Simulation summary

Crystal; Symmetry; System; Functional; Work function [eV]
orthorhombic Ti₅Te(100) surface; Cmmm, No. 65; film 6.0 angstroms in thickness; HSE; 3.8